Ag1 Br2 Cl1 [Cm] by r²SCAN => shear modulus 6 GPa, Young's modulus 15 GPa
Ga1 Mn3 [Fm-3m] by r²SCAN => shear modulus 40 GPa, Young's modulus 106 GPa
Th2Rh3Sn5 [Cmc21] by r²SCAN => shear modulus 48 GPa, Young's modulus 127 GPa
H3 Ni1 Sr1 [Pm-3m] by r²SCAN => shear modulus 51 GPa, Young's modulus 129 GPa
SrYSi4N7 [P63mc] by r²SCAN => shear modulus 112 GPa, Young's modulus 280 GPa
Li1 S2 Sb1 [C2/c] by r²SCAN => shear modulus 17 GPa, Young's modulus 43 GPa
Bi2O2(SO3) [P1] by r2SCAN+rVV10 => shear modulus 36 GPa, Young's modulus 89 GPa
MnNi5 [Cmmm] by r²SCAN => shear modulus 100 GPa, Young's modulus 256 GPa